Calculated properties

famatinite Cu3SbS4 [I-42m] by r²SCAN → calculated density 4.72 g cm⁻³, energy relative to the most stable decomposition products 15 meV per atom, atomisation energy per atom 3.57 eV per atom [experiment: density 4.687 g/cm³ (famatinite, 299 K, X-ray density)]
(2 1 0) cubic SrTaO3 surface by r²SCAN → surface energy σ 1.17 J/m^2
strontium iron tungsten oxide (Sr9Fe5WO21) [Cm], neutral vacant O site, in the oxygen-rich limit by r2SCAN+U → formation energy 0.79 eV
Ba2Ru7O18 [P-1] by HSE06 → calculated Eg 1.14 eV
(0001) CsBe2ScAl6V2O18 surface [R-3m] by DD-RSH-CAM, as a correction to r2SCAN → depth of the valence band maximum below the vacuum level from DD-RSH-CAM 8.18 eV, EA (DD-RSH-CAM) 1.43 eV
Ba4Rh6O19 [I23], (321) surface by r²SCAN → surface energy σ 0.96 J/m^2
Sc3B4Cl [P-6m2] by r²SCAN → calculated density 3.72 g cm⁻³, energy relative to the most stable decomposition products 37 meV per atom, atomisation energy per atom 5.86 eV per atom, DOS at EF 0.24 per eV per atom
(1 0 3) Ba4GeTe2 surface [I-42d] by r2SCAN+rVV10 (remark: may be polar) → surface energy σ 0.59 J/m^2
K7Li5Ba5Zn6GeF36 [Cm] by r²SCAN → magnetization M 0.00 Bohr magnetons per atom
Ca-Pt compound Ca16Pt7 [Fm-3m] by r²SCAN → bulk modulus B 36 GPa
lithium barium cadmium oxide (Li6BaCd2O6) [R-3] by PBEsol → bulk modulus B 88 GPa
sodium gallium selenide (NaGaSe2) [I4/mcm] by HSE06 → calculated Eg 2.61 eV
Be3BN3 [P63mc] by r²SCAN → calculated density 2.91 g cm⁻³, energy relative to the most stable decomposition products 161 meV per atom, atomisation energy per atom 5.67 eV per atom
Ni3Rh2AgGa4Bi [P4/nmm], (001) surface, no spin by r²SCAN → work function Φ 4.10 eV
ordered K0.25Li0.75NbO2 [P-3m1] by HSE06 → calculated smallest direct band-gap energy Eg,dir 2.36 eV
(0 1 0) OsSi2P4 surface [P1] by r²SCAN (remark: may be polar) → surface energy σ 1.46 J/m^2